PET-OMat-S (machine-learned potential) predicts that Hf3Cu2AgS8 [R-3m, No. 166] has an elastic constant C44 of 8.29 GPa, a Poisson's ratio (Hill average) of 0.380, a longitudinal speed of sound in a polycrystal of 4.093 km/s, a transverse speed of sound in a polycrystal of 1.801 km/s and an elastic Debye temperature of 221.8 K.

PET-OMat-S (machine-learned potential) predicts that Cu5SnSi [P4/mmm, No. 123] has an elastic constant C44 of 39.99 GPa, a Poisson's ratio (Hill average) of 0.359, a longitudinal speed of sound in a polycrystal of 4.541 km/s, a transverse speed of sound in a polycrystal of 2.128 km/s and an elastic Debye temperature of 293.9 K.

DFT-PBEsol gives YPtSn [F-43m] an elastic constant C44 of 29.22 GPa, a Poisson's ratio (Hill average) of 0.348, a longitudinal speed of sound in a polycrystal of 4.000 km/s, a transverse speed of sound in a polycrystal of 1.932 km/s and an elastic Debye temperature of 225.4 K.

SevenNet-0 (machine-learned potential) predicts that CaCo3CuB [P6/mmm, No. 191] has an elastic constant C44 of 52.14 GPa, a Poisson's ratio (Hill average) of 0.341, a longitudinal speed of sound in a polycrystal of 5.665 km/s, a transverse speed of sound in a polycrystal of 2.784 km/s and an elastic Debye temperature of 397.9 K.

SevenNet-0 (machine-learned potential) gives MgSc2SiSe6 [R-3, No. 148] an elastic constant C44 of 18.59 GPa, a Poisson's ratio (Hill average) of 0.325, a longitudinal speed of sound in a polycrystal of 4.042 km/s, a transverse speed of sound in a polycrystal of 2.057 km/s and an elastic Debye temperature of 241.1 K.

rigid-ion Morse (force field) gives Ca2ZrTiO6 [P4/mmm, No. 123] an elastic constant C44 of 79.65 GPa, a Poisson's ratio (Hill average) of 0.264, a longitudinal speed of sound in a polycrystal of 8.801 km/s, a transverse speed of sound in a polycrystal of 4.987 km/s and an elastic Debye temperature of 705.0 K.

SevenNet-l3i5 (machine-learned potential) predicts that Mn5Pd [P-62m, No. 189] has an elastic constant C44 of 69.50 GPa, a Poisson's ratio (Hill average) of 0.373, a longitudinal speed of sound in a polycrystal of 6.510 km/s, a transverse speed of sound in a polycrystal of 2.929 km/s and an elastic Debye temperature of 433.6 K.

PET-OMat-S (machine-learned potential) predicts that BaMg2Ag3 [P4/mmm, No. 123] has an elastic constant C44 of 20.74 GPa and a Poisson's ratio (Hill average) of 0.325.

SevenNet-0 (machine-learned potential) predicts that Hf3Co2Cu3 [P-62m, No. 189] (remark: doubtful: it relaxed to a cell whose proportions differ from the given one's by over 8%) has an elastic constant C44 of 33.39 GPa, a Poisson's ratio (Hill average) of 0.388, a longitudinal speed of sound in a polycrystal of 3.597 km/s, a transverse speed of sound in a polycrystal of 1.536 km/s and an elastic Debye temperature of 207.4 K.

DFT-r2SCAN gives ReRu3 [P6_3/mmc, No. 194] an elastic constant C44 of 212.1 GPa, a Poisson's ratio (Hill average) of 0.246, a longitudinal speed of sound in a polycrystal of 6.612 km/s, a transverse speed of sound in a polycrystal of 3.837 km/s and an elastic Debye temperature of 529.1 K.

SevenNet-0 (machine-learned potential) gives Ni5SnSb [P4/mmm, No. 123] an elastic constant C44 of 52.02 GPa, a Poisson's ratio (Hill average) of 0.390, a longitudinal speed of sound in a polycrystal of 4.928 km/s, a transverse speed of sound in a polycrystal of 2.093 km/s and an elastic Debye temperature of 290.2 K.

MACE-MPA-0 (machine-learned potential) gives Hf4MoN3 [P6_3/mmc, No. 194] an elastic constant C44 of 85.10 GPa, a Poisson's ratio (Hill average) of 0.336, a longitudinal speed of sound in a polycrystal of 5.375 km/s, a transverse speed of sound in a polycrystal of 2.672 km/s and an elastic Debye temperature of 374.6 K.

DFT-PBEsol gives Gd2MnIr4As3 [P-4m2, No. 115] an elastic constant C44 of 66.27 GPa, a largest spin moment on one atom of 6.929 μB, a Poisson's ratio (Hill average) of 0.328, a longitudinal speed of sound in a polycrystal of 4.541 km/s, a transverse speed of sound in a polycrystal of 2.298 km/s and an elastic Debye temperature of 297.2 K.

DFT-PBEsol gives Ga2BAs2Sb [P3m1] an elastic constant C44 of 36.07 GPa, a Poisson's ratio (Hill average) of 0.262, a Vickers hardness (empirical estimate) of 6.452 GPa, a longitudinal speed of sound in a polycrystal of 4.919 km/s, a transverse speed of sound in a polycrystal of 2.794 km/s and an elastic Debye temperature of 333.5 K.

PET-OMAD-S (machine-learned potential) predicts that Ti4SiC3 [P6_3/mmc, No. 194] has an elastic constant C44 of 164.6 GPa, a Poisson's ratio (Hill average) of 0.215, a longitudinal speed of sound in a polycrystal of 8.941 km/s, a transverse speed of sound in a polycrystal of 5.389 km/s and an elastic Debye temperature of 790.6 K.

PET-OMat-S (machine-learned potential) gives FeIr2Ga3 [P4/mmm, No. 123] (lattice fixed to that of FeCo2Ga3) an elastic constant C44 of 149.2 GPa, a Poisson's ratio (Hill average) of 0.322, a longitudinal speed of sound in a polycrystal of 6.069 km/s, a transverse speed of sound in a polycrystal of 3.109 km/s and an elastic Debye temperature of 452.9 K.